F4 Gd3 O2 (I4/mmm, tetragonal)
functional: r2SCAN
polycrystalline transverse sound velocity: 2.920 km/s
θ_D from the mean sound velocity: 412.6 K

Al4 Ca1 Cu1 Pt1 Sr1 (P1, triclinic)
functional: PET-OMAD-S (machine-learned potential)
polycrystalline transverse sound velocity: 2.745 km/s
θ_D from the mean sound velocity: 331.4 K

Cd1 Cr2 O6 V1 (R3, rhombohedral)
functional: PBEsol
polycrystalline transverse sound velocity: 3.546 km/s
θ_D from the mean sound velocity: 545.6 K

rock-salt ZrS (Fm-3m)
functional: PBEsol
polycrystalline transverse sound velocity: 3.069 km/s
θ_D from the mean sound velocity: 396.7 K

Ag1 Au2 Pd4 (C2, monoclinic), C2-type ordering
functional: EAM (force field)
polycrystalline transverse sound velocity: 1.667 km/s
θ_D from the mean sound velocity: 224.6 K

As1 Ge1 La4 Se2 (Imma, orthorhombic), Imma site ordering, fraction of unlike pairs = 62%
functional: SevenNet-0 (machine-learned potential)
polycrystalline transverse sound velocity: 1.919 km/s
θ_D from the mean sound velocity: 207.8 K

Ag2 Cd1 Se4 Sn1 (Ama2, orthorhombic)
functional: PET-OMat-S (machine-learned potential)
polycrystalline transverse sound velocity: 1.315 km/s
θ_D from the mean sound velocity: 143.5 K

Al2 As1 In3 Sb4 (Imm2, orthorhombic)
functional: r2SCAN
polycrystalline transverse sound velocity: 2.310 km/s
θ_D from the mean sound velocity: 242.8 K

Au1 Cu1 Pd2 Sn4 (P312, trigonal)
functional: MACE-MPA-0 (machine-learned potential)
polycrystalline transverse sound velocity: 1.516 km/s
θ_D from the mean sound velocity: 184.0 K

Hg1 Li2 Se3 Si1 Te1 (P1, triclinic), P1 site ordering, fraction of unlike pairs = 50%
functional: MACE-MPA-0 (machine-learned potential)
polycrystalline transverse sound velocity: 1.593 km/s
θ_D from the mean sound velocity: 177.5 K

Cu3 Ir1 Sc4 (I4/mmm, tetragonal), I4/mmm site ordering, fraction of unlike pairs = 50%
functional: PET-MAD-S 1.6 (machine-learned potential)
polycrystalline transverse sound velocity: 2.578 km/s
θ_D from the mean sound velocity: 333.5 K

Pt3 V1 (Pmmn, orthorhombic)
functional: PBEsol
polycrystalline transverse sound velocity: 2.260 km/s
θ_D from the mean sound velocity: 311.1 K

RuPtAl2 (Fmm2)
functional: PET-MAD-S 1.6 (machine-learned potential)
polycrystalline transverse sound velocity: 3.129 km/s
θ_D from the mean sound velocity: 433.5 K

HfTa2Mn3 (I4/mmm), I4/mmm order with 67% unlike pairs
functional: MACE-MPA-0 (machine-learned potential)
polycrystalline transverse sound velocity: 2.842 km/s
θ_D from the mean sound velocity: 384.9 K

Al1 Sc2 Zn1 (P4/mmm, tetragonal)
functional: HSE06
polycrystalline transverse sound velocity: 3.655 km/s
θ_D from the mean sound velocity: 451.5 K

Cu2ZnGeTe4 (Ama2)
functional: SevenNet-l3i5 (machine-learned potential)
polycrystalline transverse sound velocity: 1.569 km/s
θ_D from the mean sound velocity: 172.4 K

Ge1 La1 (Cmcm, orthorhombic)
functional: HSE06
polycrystalline transverse sound velocity: 2.645 km/s
θ_D from the mean sound velocity: 291.0 K

Ba1 Co3 Cu2 (P6/mmm, hexagonal)
functional: HSE06
polycrystalline transverse sound velocity: 2.036 km/s
θ_D from the mean sound velocity: 262.4 K

MgCdHgS3 (C2221)
functional: PET-OMat-S (machine-learned potential)
polycrystalline transverse sound velocity: 1.950 km/s
θ_D from the mean sound velocity: 222.1 K

As1 Ba2 Bi1 Li2 (Amm2, orthorhombic)
functional: PET-OMAD-S (machine-learned potential)
polycrystalline transverse sound velocity: 2.067 km/s
θ_D from the mean sound velocity: 220.4 K

Bi1 Nb1 O6 Pb2 (C2/m, monoclinic)
functional: PBEsol
polycrystalline transverse sound velocity: 1.911 km/s
θ_D from the mean sound velocity: 261.3 K

Cs2CaZn2S4 (C2/m)
functional: PBEsol
polycrystalline transverse sound velocity: 2.210 km/s
θ_D from the mean sound velocity: 247.7 K

Au1 Sn1 Sr2 (Amm2, orthorhombic), using the Sr₂AuAl cell parameters
functional: HSE06
polycrystalline transverse sound velocity: 1.211 km/s
θ_D from the mean sound velocity: 127.9 K

Au2 C1 Co1 Mg1 (P4/mmm, tetragonal)
functional: PBEsol
polycrystalline transverse sound velocity: 1.672 km/s
θ_D from the mean sound velocity: 233.7 K

Li2 S1 (P6₃/mmc, hexagonal)
functional: PBEsol
polycrystalline transverse sound velocity: 3.873 km/s
θ_D from the mean sound velocity: 515.4 K

Ba2 O3 V1 (C2/m, monoclinic)
functional: PBEsol
polycrystalline transverse sound velocity: 2.855 km/s
θ_D from the mean sound velocity: 379.8 K

Ge6 Ir4 Mn1 (I4̄2m, tetragonal)
functional: r2SCAN
remark: not the ground state
polycrystalline transverse sound velocity: 2.615 km/s
θ_D from the mean sound velocity: 336.8 K

PtCo2Ni9 (P4/mmm), at 4 GPa
functional: PBEsol
polycrystalline transverse sound velocity: 3.222 km/s
θ_D from the mean sound velocity: 487.3 K

Al4GaN5 (I-4)
functional: r2SCAN
polycrystalline transverse sound velocity: 5.746 km/s
θ_D from the mean sound velocity: 864.0 K

Pu1 Tl3 (Pm3̄m, cubic)
functional: PBEsol
polycrystalline transverse sound velocity: 1.429 km/s
θ_D from the mean sound velocity: 160.7 K

Be1 Cd1 Hg1 Te3 (Cm, monoclinic)
functional: PBEsol
polycrystalline transverse sound velocity: 1.717 km/s
θ_D from the mean sound velocity: 184.8 K

SrAg6Si2 (P4/mmm), on the lattice of CaAg6Si2
functional: r2SCAN
remark: doubtful
polycrystalline transverse sound velocity: 2.262 km/s
θ_D from the mean sound velocity: 286.1 K